Sc⁺ + Br + 2e⁻ channel of gas-phase ScBr electron ionization
functional: r2SCAN-D4//ωB97X-D3(BJ)
remark: not checked against measurements; includes a large, rough spin-orbit shift; a ground state's spin is unsure; an electronic state is unsure
thermodynamic threshold (T = 0 K): 10.51 eV